H-covered Si(001)-2×1 with unrebonded SB steps, reaction H* + H* → H2(g) (recombinative desorption) at two neighbouring atoms of a step's edge (Ge-H and Ge-H), 4.73 nm² cell by HSE06-D3(BJ)//r2SCAN+rVV10 (remark: not checked against measurements; a state with two lone dangling bonds may have a lower, spin-polarized form; its electronic state is in doubt) -> reaction energy (to the separated products) 1.80 eV
bare Mo(110) surface, reaction [C5H4N]* + Mo(NtBu)2(NMe2)2 → NMe2* + [C5H4N]Mo(NtBu)2(NMe2)* (Mo(NtBu)2(NMe2)2 = bis(tert-butylimido)bis(dimethylamido)molybdenum) at a full inhibitor layer of pyridine (bound by pyridine → C5H4N* + ½ H2; 4.6 per nm²), less one molecule per cell,, 1.54 nm² of surface per supercell by rev-vdW-DF2//r2SCAN+rVV10 (remark: not checked against measurements) -> reaction energy (from the separated reactants to the adsorbed products) 1.29 eV